Simulation summary

[PBE0-D3(BJ)//ωB97X-D3(BJ)] reaction SbO(OH)2(g) + e⁻ → SbO(OH)⁺(g) + OH⁻(g) + e⁻ (remark: not checked against measurements): thermochemical threshold energy at 0 K = 9.98 eV
[r2SCAN-D4//ωB97X-D3(BJ)] the gas-phase ion-pair formation e⁻ + GaHEt → GaH⁻ + C2H5⁺ + e⁻ (remark: not checked against measurements): thermochemical threshold energy at 0 K = 9.27 eV
[ωB97M-V//ωB97X-D3(BJ)] the gas-phase dissociative ionization e⁻ + HfMeCl2 → HfMeCl + Cl⁺ + 2 e⁻ (remark: not checked against measurements): thermochemical threshold energy at 0 K = 18.21 eV
[PBE0-D3(BJ)//ωB97X-D3(BJ)] the gas-phase dissociative ionization e⁻ + AsH(SiH3) → As(SiH3)⁺ (rearranged) + H + 2 e⁻ (remark: not checked against measurements): thermochemical threshold energy at 0 K = 11.13 eV
[PBE0-D3(BJ)//ωB97X-D3(BJ)] gas-phase dissociative ionization e⁻ + Si(OMe)4 → Si(OMe)3 + OCH3⁺ (rearranged) + 2 e⁻ (remark: not checked against measurements): thermochemical threshold energy at 0 K = 12.38 eV
[PBE0-D3(BJ)//ωB97X-D3(BJ)] gas-phase dissociative electron attachment e⁻ + AlHMe → AlMe + H⁻ (remark: not checked against measurements): thermochemical threshold energy at 0 K = 1.42 eV
[PBE0-D3(BJ)//ωB97X-D3(BJ)] dissociative electron attachment to gas-phase CuH yielding H⁻ and Cu (remark: not checked against measurements): thermochemical threshold energy at 0 K = 1.97 eV
[B2GP-PLYP-D3(BJ)//ωB97X-D3(BJ)] gas-phase ion-pair formation e⁻ + SnF4(OMe2) → SnF3(OMe2)⁺ + F⁻ + e⁻ (remark: not checked against measurements): thermochemical threshold energy at 0 K = 9.05 eV